Formula  Space group  Case  Functional  Average nearest-neighbor outward relaxation at the defect site [Å]  Maximum host-atom displacement [Å]
cubic ordered W0.75Mo0.25  Fm-3m  Mo_W (q = 0) (next to 4 Mo and 4 W), 32-site supercell  r2SCAN  -0.002  0.003